Br at the Σ9 (114)[1-10] symmetric tilt grain boundary in bcc Mo, one solute atom per 0.84 nm²
functional: DFT (r2SCAN)
remark: this method missed its lab check
segregation energy at the most stable site, relative to a substitutional site in bulk Mo (negative = favorable segregation): -1.84 eV